DFT (r2SCAN) run on CsPb₂IF₄ (space group P4/mmm, tetragonal) finished: cell volume per atom = 24.0 Å3/atom
DFT (r2SCAN) run on Sr₂HgO₂Br₂ (space group C2/m, monoclinic) finished: cell volume per atom = 23.6 Å3/atom